Simulation summary

r²SCAN+rVV10 predicts that the P21/c monoclinic phase of Hf0.5Zr0.5O2 with Dy dopants at 12.5% of cation sites and charge-neutralizing O vacancies at 3.12% of sites (stress-free, one quasi-random Hf14Zr14Dy4O62 cell) has a mean net Bader charge of Dy of 2.20 e, a mean net Bader charge of Hf of 2.71 e, a mean net Bader charge of Zr of 2.68 e and a mean net Bader charge of O of -1.36 e. r²SCAN-D4//PBE0-D3(BJ) gives the gas-phase reaction Sc(MeCp)3 + NH3 → Sc(MeCp)2(NH2) + MeCpH (remark: not checked against measurements; the saddle lies below the separated products; the barrier from the reactants' complex may be much higher) a one-step activation enthalpy at 298 K relative to the separated reactants of 5.7 kJ/mol. r²SCAN+rVV10 gives the etch step (*O)3Si(OH) + HCl(g) → (*O)2SiCl(OH) + *OH (HCl breaking the Si-O back bond) on amorphous SiO2 surface with 1.4 free OH/nm² (at the Si that starts bonded to O at 1.62, O at 1.64, O at 1.64 and O at 1.66 Å, whose 1.66 Å bond breaks, 1.45 nm² cell) (remark: not checked against measurements; one patch of a glass that a learned potential made; one site of one small amorphous model; the surface is metastable, as it has a lower form) an adsorption energy E_ads before reaction (negative = exothermic) of -0.50 eV. r²SCAN+rVV10 on rescaled r²SCAN geometries gives the O–vacancy complex in cubic molybdenum (Im-3m) (O next to 5 Mo, including the vacancy's formation, O taken from H2O with release of H2) (remark: not checked against measurements) an energy of solution ΔE_sol (ZPE not included) of 2.61 eV and an impurity solution energy after r2SCAN zero-point correction of 2.38 eV. BEEF-vdW on rev-vdW-DF2 geometries predicts that an ordered monolayer of the alkene C14H25F3 (Si-H* + R-CH=CH2 → Si-CH2CH2R*, R = 12,12,12-trifluorododecyl) on H-terminated Si(111) (one H per surface Si atom) (remark: this kind of calculation missed its lab check) has a grafting density that minimizes the energy per molecule (candidates 3.13 and 3.91) of 3.13 molecules/nm². DFT-r2SCAN gives an ordered alloy with Al substituting for 1 of 8 Ga atoms in gallium arsenide (F-43m) (neutral Ga7AlAs8 cell of symmetry F-43m, in tension along [111], other stresses relaxed) a true stress in tension at 15% strain of 13.3 GPa and a true stress in tension at 17.5% strain of 12.9 GPa. r²SCAN on HSE06 geometries predicts that a lanthanum atom occupying an aluminum lattice site (LaAl) in alpha-alumina (charge +2, spin 1, about C1 symmetry, nucleus: O with 3 Al at 1.88 to 2.00 Å and 1 O at 2.12 Å, with the most spin, mean of 2 alike) has an electric quadrupole interaction constant eQV_zz/h of O-17 of -7.55 MHz and a net spin within the atom's Voronoi cell of 0.479 electrons. PW6B95-D3(BJ)//ωB97X-D3(BJ) predicts that the gas-phase protolysis SiH3N(CH3)2 + HCOOH → SiH2(N(CH3)2)(OCHO) + H2 (remark: the same calculation in ωB97M-V missed its lab check on activation energies) has an activation enthalpy at 298 K relative to the separated reactants on the singlet surface of 78.3 kJ/mol. DFT-r2SCAN gives an In atom (bonded to 6 O; 3.02 Å from the defect) at an O vacancy holding two H (charge +2; as one H on metal and a hydroxyl; the missing O was bonded to 2 Ga and 1 Zn; nearest metals Ga at 1.9 Å, Ga at 1.9 Å, Zn at 2.6 Å, In at 3.6 Å and Ga at 3.8 Å) in a-InGaZnO4 at a low density of 5.24 g/cm³ (remark: such values missed their lab check, which had only other elements; a learned potential made the glass) a nuclear quadrupole interaction constant C_Q(¹¹⁵In) of -283 MHz and a quadrupole asymmetry parameter η of 0.62. binary-encounter-Bethe (BEB) theory on Hartree-Fock orbitals with an ωB97M-V threshold predicts that gaseous YCl3(C2H4) (name: trichloro(ethylene)yttrium) (remark: not checked against measurements; Hartree-Fock's electronic state may differ from DFT's) has an electron-impact TICS at 12 eV of 0.102 Å², an electron-impact TICS at 15 eV of 2.39 Å², an electron-impact TICS at 20 eV of 6.67 Å², an electron-impact TICS at 30 eV of 12.3 Å², an electron-impact TICS at 50 eV of 16.8 Å² and an electron-impact TICS at 70 eV of 17.7 Å². one-shot HSE06 on r²SCAN+rVV10 orbitals and geometries predicts that a free-standing (110) film of 8 cation layers cut from tetragonal (P42/nmc) HfO2 (indexed on a 3.6 × 3.6 × 5.2 Å cell, with 2 H2O taken up on each face per 26 Å² cell) (remark: the same calculation in r2SCAN+rVV10 missed its lab check; it may have no barrier to the lower form; only metastable) has a surface energy per unit area (mean of both faces, relative to the crystal and free H2O at 0 K) of -0.14 J/m2 and a binding energy per adsorbed H2O relative to the pristine film (negative for favorable binding) of -1.506 eV. DD-RSH-CAM predicts that the potassium interstitial (K_i) in polar orthorhombic zirconia (remark: a lower state may be missing; the carriers may be the host's own; this method missed its lab check on levels) has a ZPL position for hole capture by a center of charge 0 of 5.20 eV, a relaxation energy for hole capture in charge state 0 of 1.24 eV, a mean phonon energy E_ph for capture of a hole by the 0 charge state of 62 meV, a lower limit of the Huang-Rhys parameter for hole capture at q = 0 of 20.1, a classical energy barrier for hole capture by multiphonon emission at charge 0 of 3.14 eV and a luminescence peak if a centre of charge 0 captures a hole radiatively of 3.95 eV. rev-vdW-DF2 gives gaseous Zn2(C10H24N3O)2(Me)2 (C10H24N3O has SMILES CN(C)CC([O-])(CN(C)C)CN(C)C) (from the crystal with space group P21/c, 2 formula units per primitive cell) a molecular dipole moment of 0.00 D, a lowest harmonic vibrational wavenumber of 11 cm⁻¹, an average zinc–oxygen bond length of 2.042 Å, an average zinc–carbon bond length of 1.966 Å and an average zinc–nitrogen bond length of 2.227 Å. transition-state theory on ωB97M-V//r²SCAN+rVV10 gives the reaction [C4H10O3Si]H* + HfCl4 → [C4H10O3Si]HfCl3* + HCl at a full inhibitor layer of butyltrihydroxysilane (bound by Si(nBu)(OH)3 + NH2* → SiC4H11O3* + NH3; 3.4 per nm²), less one molecule per cell, on amorphous Si3N4 with 4.3 NH2 and 4.3 NH per nm² (1.16 nm² cell, gas at 10 Pa) (remark: not checked against measurements; its edge-sharing tetrahedra may be unusually reactive; no saddle was found; one patch of a glass that a learned potential made; the products lie above the transition state; the reference layer relaxed to a lower form; the slab has a lower form; with estimated vibrations) a log10 of the reactive sticking probability at 250 °C of 0.0. ωB97M-V//ωB97X-D3(BJ) predicts that gaseous GeH2Et (name: ethyldihydridogermanium) has a Ge 4p character of the orbital vacated on vertical ionization of 74 %, a Ge 4s character of the orbital vacated on vertical ionization of 9 %, a H 1s character of the orbital vacated on vertical ionization of 7 %, a C 2p character of the orbital vacated on vertical ionization of 7 % and a r_rms of the orbital vacated on vertical ionisation of 1.7 Å. harmonic transition-state theory on optB88-vdW//rev-vdW-DF2 predicts that the reaction H2* → 2 H* on Al-terminated θ-CuAl2(001) precovered with 9.6 Cl per nm² (1.46 nm² cell) (remark: the same calculation in rev-vdW-DF2 missed its lab check on clean surfaces' barriers; the layer has a lower arrangement that the search missed; the saddle has no imaginary mode on a rigid slab; the surface itself rearranges; may include a further rebuilding of the surface; DFT didn't follow the whole path) has a common logarithm of the reaction probability per surface collision from the gas phase at 300 °C, layer blocking not included of -10.4.